When the N_{O}–V_{O} pair in monoclinic zirconium oxide [P2_1/c] (charge 0, spin 1/2, on the O site with 4 Zr at a mean 2.21 Å and the O site with 3 Zr at a mean 2.09 Å, about C1 symmetry, nucleus: Zr with 5 O at 2.06 to 2.29 Å and 1 N at 2.09 Å, 3.48 Å from the atom with the most spin) is calculated with HSE06 (remark: not checked against measurements; the sign means little, as η is near 1), the CQ(⁹¹Zr) is 44.1 MHz and the asymmetry of the EFG tensor is 0.90.